Simulation summary

- CuVO4 [Imma], no spin: r2SCAN+U cell volume per atom 10.9 Å³ per atom
- AlNbO3 [P321]: DFT (r2SCAN) cell volume per atom 10.4 Å³ per atom
- TcSi3 [Cmce]: DFT (r2SCAN) cell volume per atom 15.5 Å³ per atom
- MnAlZrO5 [Cc]: r2SCAN+U cell volume per atom 10.3 Å³ per atom
- ZnCo3Fe8O16 [R3m]: r2SCAN+U cell volume per atom 10.8 Å³ per atom
- CaMn3Si2 [P6/mmm]: DFT (r2SCAN) cell volume per atom 16.4 Å³ per atom
- Li2MgFeO4 [C2221]: r2SCAN+U cell volume per atom 8.7 Å³ per atom
- Zn3O [P3]: DFT (r2SCAN) cell volume per atom 13.2 Å³ per atom